Computed values

Crystal	Space group	System	Theory	Remark	top zone-centre optical mode [cm-1]	lab value
NiCO3	R-3c	-	MACE-MPA-0 (machine-learned potential)	without LO-TO splitting	1341	-
KSbS2	R-3m	-	PBE	without LO-TO splitting	247	-
WGeSi	I4mm	biaxially strained by +1.5% in the (001) plane, cell otherwise fixed	PBE	without LO-TO splitting	350	-
alpha-GeTe	R3m	at 3 GPa	PBEsol	without LO-TO splitting	109	GeTe (rhombohedral, R3m) at ambient pressure: highest zone-centre phonon 122 cm⁻¹ (A1 mode, Raman)
SnCdNa₂S₄	I4̄2m	-	MACE-MPA-0 (machine-learned potential)	without LO-TO splitting	355	-
SnBr₂	P4₂/mnm	-	PET-OMAD-S (machine-learned potential)	without LO-TO splitting	141	-
spinel Cr₂MnS₄	-	-	PBEsol	not the ground state; without LO-TO splitting	356	-
Al₄NiPt₂Co	Pm	-	SevenNet-0 (machine-learned potential)	without LO-TO splitting	339	-